Computed values

Task: estimate the evGW0@r2SCAN result for the Bi_Se defect (4-fold site) in CaY2Se4 in P2/m, monoclinic (sublattice concentration 1/16) (remark: doubtful).
Answer: computed max. energy gap near EF 1.076 eV and computed gap between the highest occupied and lowest unoccupied levels 1.076 eV